{"compound": "Si(110), with one H on each top Si atom", "system": "etch step F2(g) → F (on the site's neighbour H) + F (on the site's own Si), with the surface's Si-H parted, which frees HF (the first reaction of F2 near the Si-Si back bond of (*Si)(*SiH)2SiH), 1.25 nm² cell", "method": "r2SCAN+rVV10", "remark": "its k-points omit Γ, so the gap may be too wide", "computed thin-slab bandgap (before the etch step, surface states included) [eV]": 2.07, "computed energy gap E_g of the thin slab with its surface states after reaction, before product desorption [eV]": 2.08}
{"compound": "amorphous SiO2 with a surface concentration of 1.4 free –OH sites/nm²", "system": "etch step (*O)3Si(OH) + HF(g) + H2O(g) → (*O)2SiF(OH) + *OH + H2O(g) (HF breaking the Si-O back bond, with H2O as the proton's relay), surface Si with pre-reaction bonds to O of 1.62, 1.63, 1.65 and 1.66 Å, of which the 1.66 Å one breaks, lateral cell area 1.45 nm²", "method": "HSE06-D3(BJ)//r2SCAN+rVV10", "remark": "one patch of a glass that a learned potential made; one site of one small amorphous model; other bonds change too; the surface is metastable, as it has a lower form", "computed band gap E_g of the thin slab after reaction (surface states included, any gas-phase product removed) [eV]": 6.85, "highest occupied eigenvalue of the reacted slab, referenced to the vacuum level, with no gas-phase products present [eV]": -8.40, "bottom of the slab's unoccupied states relative to vacuum at the end of the step, with any evolved gas removed [eV]": -1.55}